Task: estimate the rev-vdW-DF2 result for a single phosphorus adatom on the clean tantalum-terminated (0001) surface of θ-TaN (remark: not checked against measurements).
Answer: atomic adsorption energy with respect to the isolated atom (negative means binding) -6.158 eV

Task: estimate the r²SCAN+rVV10 result for an isolated Cl adatom on the clean, Ti-terminated TiN(111) surface (remark: not checked against measurements; the program warned about an electronic state; the slab's magnetism may be an artefact).
Answer: atomic adsorption energy with respect to the isolated atom (negative means binding) -5.413 eV